| Compound | Functional | Remark | Result |
|---|---|---|---|
| a single Ru adatom on Mo(110) under 1.5% of biaxial compression | transition-state theory on r2SCAN+rVV10 | not checked against measurements | Γ_hop per path in the easiest direction at 25 °C 0.67 s⁻¹; Γ_hop per path in the easiest direction at 100 °C 220 s⁻¹; Γ_hop per path in the easiest direction at 250 °C 160000 s⁻¹; Γ_hop per path in the easiest direction at 400 °C 6.1e+06 s⁻¹ |
| a single W adatom on Ta(110) with Al in a quarter of its top layer | transition-state theory on PBEsol with r2SCAN+rVV10's prefactor | not checked against measurements; the added element's arrangement is assumed | Γ_hop per path in the easiest direction at 25 °C 3.2e-13 s⁻¹; Γ_hop per path in the easiest direction at 100 °C 3.5e-08 s⁻¹; Γ_hop per path in the easiest direction at 250 °C 0.020 s⁻¹; Γ_hop per path in the easiest direction at 400 °C 30 s⁻¹ |
| Nb monomer on Ru(0001) | transition-state theory on r2SCAN+rVV10 | this method missed its lab check on barriers; the program warned about an electronic state | Γ_hop per path in the easiest direction at 25 °C 4200 s⁻¹; Γ_hop per path in the easiest direction at 100 °C 250000 s⁻¹; Γ_hop per path in the easiest direction at 250 °C 2.6e+07 s⁻¹; Γ_hop per path in the easiest direction at 400 °C 3.4e+08 s⁻¹ |
| a single Cu adatom on W(211) | transition-state theory on r2SCAN+rVV10 with PBEsol's prefactor | this method missed its lab check on barriers; the program warned about an electronic state; the slab's magnetism may be an artefact | Γ_hop per path in the easiest direction at 25 °C 1.3e+06 s⁻¹; Γ_hop per path in the easiest direction at 100 °C 2.4e+07 s⁻¹; Γ_hop per path in the easiest direction at 250 °C 6.4e+08 s⁻¹; Γ_hop per path in the easiest direction at 400 °C 3.9e+09 s⁻¹ |
| single Ru adatom on a coherently strained Ni bilayer on a substrate of Cu(111) | transition-state theory on r2SCAN+rVV10 with PBEsol's prefactor | not checked against measurements; the added element's arrangement is assumed | Γ_hop per path in the easiest direction at 25 °C 5.4e+10 s⁻¹; Γ_hop per path in the easiest direction at 100 °C 1.2e+11 s⁻¹ |
| one Co adatom on Co(0001) with substitutional Ni at x = 0.25 in the first atomic layer | transition-state theory on r2SCAN+rVV10 with RPBE's prefactor | not checked against measurements; the added element's arrangement is assumed; only a scale, as the barrier is under 3 kT | Γ_hop per path in the easiest direction at 400 °C 1.8e+11 s⁻¹ |
| isolated Ru atom adsorbed on the clean α-Al2O3(0001) surface | transition-state theory on PBEsol with r2SCAN+rVV10's prefactor | the same calculation in r2SCAN+rVV10 missed its lab check on barriers; functionals disagree on its spin | Γ_hop per path in the easiest direction at 25 °C 5200 s⁻¹; Γ_hop per path in the easiest direction at 100 °C 290000 s⁻¹; Γ_hop per path in the easiest direction at 250 °C 2.8e+07 s⁻¹; Γ_hop per path in the easiest direction at 400 °C 3.5e+08 s⁻¹ |
| single Ru adatom on Rh(111) with both in-plane lattice constants reduced by 3% | transition-state theory on r2SCAN+rVV10 with PBEsol's prefactor | not checked against measurements; the slab's magnetism may be an artefact | Γ_hop per path in the easiest direction at 25 °C 3.2e+10 s⁻¹; Γ_hop per path in the easiest direction at 100 °C 7.5e+10 s⁻¹ |
| a single Si adatom on bare TiN(111), ending in Ti | transition-state theory on rev-vdW-DF2 | the same calculation in r2SCAN+rVV10 missed its lab check on barriers; the program warned about an electronic state | Γ_hop per path in the easiest direction at 25 °C 8.8e+07 s⁻¹; Γ_hop per path in the easiest direction at 100 °C 7.7e+08 s⁻¹; Γ_hop per path in the easiest direction at 250 °C 9.1e+09 s⁻¹; Γ_hop per path in the easiest direction at 400 °C 3.6e+10 s⁻¹ |
| adsorbed Cu monomer on S-modified Ir(111) (¼ ML S) | transition-state theory on r2SCAN+rVV10 | not checked against measurements; the added element's arrangement is assumed | Γ_hop per path in the easiest direction at 25 °C 1.1e+07 s⁻¹; Γ_hop per path in the easiest direction at 100 °C 1.2e+08 s⁻¹; Γ_hop per path in the easiest direction at 250 °C 1.8e+09 s⁻¹; Γ_hop per path in the easiest direction at 400 °C 8.1e+09 s⁻¹ |
| Ni monomer on Ti(0001) | transition-state theory on RPBE with PBEsol's prefactor | the same calculation in r2SCAN+rVV10 missed its lab check on barriers; only a scale, as the barrier is under 3 kT | Γ_hop per path in the easiest direction at 400 °C 2.1e+11 s⁻¹ |